Computed values

Compound	Symmetry	System	Functional	Remark	Result
low-density amorphous structure of InGaZnO4 at 5.24 grams per cubic centimetre	-	O atom (bonded to 2 In and 1 Zn; 3.59 Å from the defect) at interstitial H (charge -1; as a hydroxyl; nearest metals In at 2.4 Å, In at 2.5 Å, Zn at 2.6 Å, Zn at 2.8 Å and Ga at 3.1 Å)	LAK on r2SCAN geometries	such values missed their lab check; a learned potential made the glass; metals trap two of the electrons, and in HSE06 such forms are almost never as stable as charge +1; includes a lasting rearrangement of the glass	oxygen-17 quadrupolar coupling C_Q 5.65 MHz
gas-phase ion-pair formation e⁻ + MoO2Cl(OiPr) → MoO2(OiPr)⁺ + Cl⁻ + e⁻	-	-	B2GP-PLYP-D3(BJ)//ωB97X-D3(BJ)	not checked against measurements	0 K thermochemical threshold energy 9.04 eV
non-crystalline Si3N4	-	one H2 molecule, guest stationary in the most stable position of one cell, its centre 2.46 Å from the nearest atom of the empty glass, nearest guest–host pair H–N at 2.21 Å	r2SCAN+rVV10	a learned potential made the glass; for the intact gas, which may also react with the glass	highest harmonic eigenfrequency of the guest with the glass immobilised 4290 cm⁻¹; 2nd highest harmonic eigenfrequency of the guest with the glass immobilised 620 cm⁻¹; 3rd highest guest harmonic frequency in the frozen-host approximation 560 cm⁻¹; 4th highest harmonic frequency of the guest (host atoms fixed) 530 cm⁻¹; 5th highest harmonic frequency of the guest (host atoms fixed) 400 cm⁻¹; 6th highest harmonic frequency of the guest (host atoms fixed) 260 cm⁻¹
clean GaN(11-20)	-	reaction AlCH3(g) → AlCH3* (adsorption of a growth species), 1.14 nm² cell	r2SCAN+rVV10	charges from the smooth valence density	Bader charge of the adsorbed Al atom 1.48 e; Bader charge of the adsorbed C atom -0.81 e
gold cluster (n = 4) on a bare monoclinic-phase HfO2(-111) substrate	-	-	r2SCAN+rVV10	this method missed its lab check; reactions weren't searched for, so a lower one may exist	ΔE (surface-bond-breaking vs lowest-energy intact configuration) 0.02 eV
phenol adsorbed on bare Co(0001)	-	adsorbed without dissociation, 1.19/nm²	rev-vdW-DF2	the same calculation in r2SCAN+rVV10 missed its lab check	energy of adsorption, negative when adsorption is favorable -1.56 eV
HfZrO4	Pc	C at the O position neighboring Sr at the Hf position (C_O–Sr_Hf), polar orthorhombic phase, Hf and Zr in alternate (001) planes, charge +4, at a 3-fold site of O, C1 symmetry, local vibrational mode: the highest of 5, mainly a stretch of O-C	r2SCAN	its lab check passed, but had no case like this; the structure changed as it relaxed	ν_harm 1544 cm⁻¹; ω_harm (¹²C → ¹³C at the defect's C) 1500 cm⁻¹; ω_harm (¹⁶O→¹⁸O, one O at 1.27 Å from defect C) 1527 cm⁻¹
isolated H⁰–Cd⁰ atom pair	-	lowest state identified, atoms colliding head-on, vs. initial relative kinetic energy	scalar-relativistic PBE0	not checked against measurements	closest-approach distance at 1 eV 1.298 angstrom; closest-approach distance at 3 eV 1.168 angstrom; closest-approach distance at 10 eV 0.959 angstrom; closest-approach distance at 30 eV 0.737 angstrom; closest-approach distance at 100 eV 0.517 angstrom; closest-approach distance at 300 eV 0.3502 angstrom